GGA-PBEsol run on Lu2BiAsO8 (C2), +1.2% biaxial strain in the (001) plane (remark: doubtful: the cells may differ in a second way, such as a distortion that only some of them made, so their differences needn't come from the stated change; without LO-TO splitting) finished: highest optical phonon frequency at Γ = 751 cm^-1
MS2 run on SrYGa2 (Amm2) finished: average Fermi velocity = 2.778 10⁵ m/s
AM05 run on CoAu2CuSn2 (Immm), +1.5% uniaxial strain along [100] (remark: not the ground state) finished: calculated energy gap = 0.0 eV
rev-vdW-DF2 run on half-Heusler HfPtGe finished: calculated direct gap Eg,dir = 1.111 eV
r²SCAN run on MgCd2ZnO4 (Imma) finished: hole effective mass (harmonic mean over directions) = 0.781 m_e
GGA-PBEsol run on BaMoBiO6 (P312), on the lattice of BaMoSbO6 finished: DOS within ~0.2 eV of EF = 0.329 states/eV per atom
GGA-PBEsol run on CuCdAlTe3 (Cm) finished: atomic volume = 29 Å³/atom
LDA run on ordered Zr0.5Ti0.5Fe (P4/mmm) finished: DOS within ~0.2 eV of EF = 0.531 states/eV per atom
GGA-PBEsol run on CoB (Pnma) finished: DOS within ~0.2 eV of EF = 0.194 states/eV per atom
r²SCAN run on CsVOBr4 (C2) finished: max. Γ phonon freq. (computed cell) = 1068 cm^-1
SG4 run on ordered NaBr0.75I0.25 (Pm-3m) finished: calculated energy gap = 3.9 eV
r2SCAN-L run on Ti2InC (P63/mmc), -2.25% uniaxial strain along [0001] finished: atomic volume = 15 Å³/atom
PET-MAD-S 1.6 (machine-learned potential) run on BaAgZnGa2 (I-4m2) finished: min. optical phonon freq. at Γ (imag. as negative) = 53.95 cm^-1
WC run on Lu5Co4Cu (P4/mmm) finished: DOS within ~0.2 eV of EF = 0.598 states/eV per atom, electron spin polarization in an energy window around EF = 1.06 %, highest spin magnetic moment among all atomic sites = 0.681 Bohr magnetons
HSE06 run on Au2SbAsS4 (P1), -2% biaxial strain in the (010) plane finished: calculated energy gap = 1.7 eV
GGA-PBEsol run on AgCuGa2O4 (P-6m2), at 3 GPa finished: calculated direct gap Eg,dir = 1.224 eV